Calculated properties

crystal & symmetry & system & theory & remark & result \\
\hline
monoclinic hafnium(IV) oxide & - & complex formed by a Ti substitutional on Hf and a F substitutional on O (Ti$_\text{Hf}$–F$_\text{O}$), charge 0, spin 1/2, on the O site with 3 Hf at a mean 2.08 Å, about C1 symmetry, nucleus: O with 1 Ti at 2.00 Å and 2 Hf at 2.04 to 2.11 Å, 2.0 Å from the atom with the most spin & r²SCAN on HSE06 geometries & - & nuclear quadrupole coupling constant of ¹⁷O -0.91 MHz; atomic spin population (Voronoi partitioning) 0.003 electrons \\
ordered Hf$_{0.5}$Zr$_{0.5}$O$_2$ & Pc, no. 7 & complex formed by a Ta substitutional on Hf and a N substitutional on O (Ta$_\text{Hf}$–N$_\text{O}$), polar orthorhombic phase, Hf and Zr in alternate (001) planes, charge -1, spin 1/2, on the O site with 2 Hf and 2 Zr at a mean 2.19 Å, about C1 symmetry, nucleus: O with 1 Hf at 2.13 Å, 2 Zr at 2.13 to 2.19 Å and 1 Ta at 2.24 Å, 2.24 Å from the atom with the most spin & r²SCAN on HSE06 geometries & - & nuclear quadrupole coupling constant of ¹⁷O 0.69 MHz; atomic spin population (Voronoi partitioning) 0.044 electrons \\
α-aluminum(III) oxide & R-3c, no. 167 & Pt substitutional on Al (Pt$_\text{Al}$), charge +2, spin 1/2, about C1 symmetry, nucleus: O with 3 Al at 1.89 to 2.18 Å and 1 Pt at 1.90 Å, 1.9 Å from the atom with the most spin & r²SCAN on HSE06 geometries & - & nuclear quadrupole coupling constant of ¹⁷O 5.39 MHz; atomic spin population (Voronoi partitioning) 0.267 electrons \\
zircon-type hafnium(IV) silicate & - & Fe substitutional on Hf (Fe$_\text{Hf}$), charge 0, spin 3, about C1 symmetry, nucleus: O with 1 Si at 1.63 Å, 1 Fe at 1.99 Å and 1 Hf at 2.23 Å, 1.99 Å from the atom with the most spin, mean of 2 alike & DD-PBE0 on HSE06 geometries & the ground state is unsure; the sign means little, as η is near 1 & nuclear quadrupole coupling constant of ¹⁷O 3.32 MHz \\
m-zirconium(IV) oxide & - & complex formed by an Y substitutional on Zr and a Ta substitutional on Zr (Y$_\text{Zr}$–Ta$_\text{Zr}$), charge -1, spin 1/2, about C1 symmetry, nucleus: O with 1 Zr at 2.01 Å, 1 Ta at 2.03 Å and 1 Y at 2.29 Å, 2.03 Å from the atom with the most spin & r²SCAN on HSE06 geometries & - & nuclear quadrupole coupling constant of ¹⁷O -1.62 MHz; atomic spin population (Voronoi partitioning) 0.030 electrons \\
periclase (magnesium monoxide) & - & complex formed by a N substitutional on O and a N substitutional on O (N$_\text{O}$–N$_\text{O}$), charge +1, spin 1/2, about D2h symmetry, nucleus: O with 6 Mg at 1.95 to 2.14 Å, 3.16 Å from the atom with the most spin, mean of 4 alike & r²SCAN on HSE06 geometries & this charge is never the stable one & nuclear quadrupole coupling constant of ¹⁷O 0.60 MHz; atomic spin population (Voronoi partitioning) -0.001 electrons \\